DFT results

ωB97M-V//ωB97X-D3(BJ) predicts that the gas-phase ion-pair formation e⁻ + As(vinyl)2 → As(vinyl)⁻ + C2H3⁺ + e⁻ (remark: not checked against measurements) has a 0 K thermochemical limit for the reaction of 10.51 eV. B2GP-PLYP-D3(BJ)//ωB97X-D3(BJ) gives the gas-phase ion-pair formation e⁻ + disilazane → NSi2H6⁺ (rearranged) + H⁻ + e⁻ (remark: not checked against measurements) a 0 K thermochemical limit for the reaction of 9.81 eV. r2SCAN-D4//ωB97X-D3(BJ) predicts that the gas-phase ion-pair formation e⁻ + GaH3(PMe3) → GaH3⁻ + PMe3⁺ + e⁻ (remark: not checked against measurements) has a 0 K thermochemical limit for the reaction of 8.20 eV. B2GP-PLYP-D3(BJ)//ωB97X-D3(BJ) gives the gas-phase dissociative electron attachment e⁻ + ScEtCl2 → ScEtCl⁻ + Cl (remark: not checked against measurements) a 0 K thermochemical limit for the reaction of 4.45 eV. B2GP-PLYP-D3(BJ)//ωB97X-D3(BJ) gives the gas-phase dissociative ionization e⁻ + RhF(NH2) → Rh(NH2) + F⁺ + 2 e⁻ (remark: not checked against measurements; a ground state's spin is unsure) a 0 K thermochemical limit for the reaction of 21.55 eV. r2SCAN-D4//ωB97X-D3(BJ) predicts that the GeBr2⁻ + F dissociation channel of electron attachment to an isolated GeFBr2 molecule (remark: not checked against measurements) has a 0 K thermochemical limit for the reaction of 1.74 eV. CCSD(T)//ωB97X-D3(BJ) gives the AlClBr⁻ + Cl dissociation channel of electron attachment to an isolated AlCl2Br molecule (remark: not checked against measurements) a 0 K thermochemical limit for the reaction of 2.50 eV. ωB97M-V//ωB97X-D3(BJ) gives the gas-phase dissociative ionization e⁻ + Nb(NtBu)H2 → NbH2 + NtBu⁺ (rearranged) + 2 e⁻ (remark: not checked against measurements; unsure, as CCSD(T) disagrees) a 0 K thermochemical limit for the reaction of 11.53 eV. ωB97M-V//ωB97X-D3(BJ) gives the gas-phase ion-pair formation e⁻ + Ni(CO)3(thf) → Ni(CO)2(thf)⁻ (as loosely held pieces) + CO⁺ + e⁻ (thf: tetrahydrofuran) (remark: not checked against measurements; the double hybrid and the other functionals disagree) a 0 K thermochemical limit for the reaction of 15.09 eV. ωB97M-V//ωB97X-D3(BJ) predicts that the gas-phase dissociative ionization e⁻ + BCl3(thf) → BCl3 + THF⁺ + 2 e⁻ (thf: tetrahydrofuran) (remark: not checked against measurements) has a 0 K thermochemical limit for the reaction of 10.00 eV. r2SCAN-D4//ωB97X-D3(BJ) gives the gas-phase dissociative ionization e⁻ + RhCp(CO)(py) → RhCp(py)⁺ (rearranged) + CO + 2 e⁻ (py: pyridine) (remark: not checked against measurements) a 0 K thermochemical limit for the reaction of 8.01 eV. r2SCAN-D4//ωB97X-D3(BJ) gives the gas-phase ion-pair formation e⁻ + Al(nPr)Cl2 → AlCl2⁻ + nPr⁺ (rearranged) + e⁻ (remark: not checked against measurements) a 0 K thermochemical limit for the reaction of 8.23 eV. r2SCAN-D4//ωB97X-D3(BJ) gives the gas-phase dissociative ionization e⁻ + Mg(NMe2)(OH) → Mg(NMe2) + OH⁺ + 2 e⁻ (remark: not checked against measurements) a 0 K thermochemical limit for the reaction of 17.44 eV. r2SCAN-D4//ωB97X-D3(BJ) gives the gas-phase dissociative ionization e⁻ + SiH2(tBu) → SiH(tBu) + H⁺ + 2 e⁻ (remark: not checked against measurements) a 0 K thermochemical limit for the reaction of 16.68 eV. B2GP-PLYP-D3(BJ)//ωB97X-D3(BJ) predicts that the gas-phase dissociative electron attachment e⁻ + Ir(dmae)2 → Ir(dmae)⁻ + dmae (dmae: 2-dimethylaminoethoxo) (remark: not checked against measurements; a ground state's spin is unsure) has a 0 K thermochemical limit for the reaction of 5.45 eV. ωB97M-V//ωB97X-D3(BJ) gives the AlCl2(C2H4)⁻ + Cl dissociation channel of electron attachment to an isolated AlCl3(C2H4) molecule (remark: not checked against measurements) a 0 K thermochemical limit for the reaction of 2.34 eV. r2SCAN-D4//ωB97X-D3(BJ) gives the gas-phase dissociative electron attachment e⁻ + InMe2Br → InMeBr⁻ + CH3 (remark: not checked against measurements) a 0 K thermochemical limit for the reaction of 0.32 eV. r2SCAN-D4//ωB97X-D3(BJ) gives the gas-phase dissociative ionization e⁻ + SiH2(NMe2)2 → SiH2(NMe2)⁺ + NMe2 + 2 e⁻ (remark: not checked against measurements) a 0 K thermochemical limit for the reaction of 10.00 eV. ωB97M-V//ωB97X-D3(BJ) gives the gas-phase dissociative electron attachment e⁻ + Hf(NH2)(NMe2)2 → Hf(NH2)(NMe2) + NMe2⁻ (remark: not checked against measurements) a 0 K thermochemical limit for the reaction of 3.22 eV. r2SCAN-D4//ωB97X-D3(BJ) gives the gas-phase dissociative electron attachment e⁻ + SnFCl → SnF + Cl⁻ (remark: not checked against measurements) a 0 K thermochemical limit for the reaction of 0.52 eV. ωB97M-V//ωB97X-D3(BJ) predicts that the gas-phase dissociative electron attachment e⁻ + Ta(O)Me → TaO⁻ + CH3 (remark: not checked against measurements; spin-contaminated) has a 0 K thermochemical limit for the reaction of 1.81 eV. B2GP-PLYP-D3(BJ)//ωB97X-D3(BJ) predicts that the gas-phase ion-pair formation e⁻ + Zr(NH2)2(NMe2)2 → Zr(NH2)2(NMe2)⁺ + NMe2⁻ + e⁻ (remark: not checked against measurements) has a 0 K thermochemical limit for the reaction of 8.83 eV. CCSD(T)//ωB97X-D3(BJ) gives the gas-phase ion-pair formation e⁻ + MeNO2 → CH2NO2⁺ (rearranged) + H⁻ + e⁻ (parent molecule: nitromethane) (remark: not checked against measurements) a 0 K thermochemical limit for the reaction of 12.77 eV. B2GP-PLYP-D3(BJ)//ωB97X-D3(BJ) predicts that the electron-impact fragmentation of HfCl3(OH) gas into the cation HfCl2(OH)⁺ and the atomic anion Cl⁻ (remark: not checked against measurements) has a 0 K thermochemical limit for the reaction of 9.12 eV. B2GP-PLYP-D3(BJ)//ωB97X-D3(BJ) predicts that the gas-phase dissociative electron attachment e⁻ + Rh(SiH3)(CO)3 → Rh(CO)3⁻ + SiH3 (remark: not checked against measurements) has a 0 K thermochemical limit for the reaction of 0.26 eV. B2GP-PLYP-D3(BJ)//ωB97X-D3(BJ) gives the gas-phase reaction e + HfF2(NH3) → HfF(NH3) + F⁺ + 2e (remark: not checked against measurements; the spin-orbit correction may lower a closed shell slightly too much) a 0 K thermochemical limit for the reaction of 24.08 eV. CCSD(T)//ωB97X-D3(BJ) gives dissociative electron attachment to gas-phase ReO3H yielding O⁻ and ReO2H (remark: not checked against measurements; some of this molecule's thresholds have a large triples correction; a ground state's spin is unsure) a 0 K thermochemical limit for the reaction of 5.33 eV. ωB97M-V//ωB97X-D3(BJ) gives dissociative electron attachment to gas-phase ZnFBr yielding F⁻ and ZnBr (remark: not checked against measurements) a 0 K thermochemical limit for the reaction of 1.79 eV. ωB97M-V//ωB97X-D3(BJ) predicts that the gas-phase ion-pair formation e⁻ + PO2Cl → PO2⁺ + Cl⁻ + e⁻ (remark: not checked against measurements) has a 0 K thermochemical limit for the reaction of 10.71 eV. PBE0-D3(BJ)//ωB97X-D3(BJ) gives the gas-phase ion-pair formation e⁻ + MoH(CO)5 → MoH(CO)4⁻ + CO⁺ + e⁻ (remark: not checked against measurements) a 0 K thermochemical limit for the reaction of 12.57 eV. ωB97M-V//ωB97X-D3(BJ) predicts that AlH⁻ formation through loss of neutral CF3 in DEA to gaseous AlH(CF3) (remark: not checked against measurements) has a 0 K thermochemical limit for the reaction of 1.75 eV. ωB97M-V//ωB97X-D3(BJ) predicts that Y(SH)⁻ formation through loss of neutral SH in DEA to gaseous Y(SH)2 (remark: not checked against measurements) has a 0 K thermochemical limit for the reaction of 3.04 eV.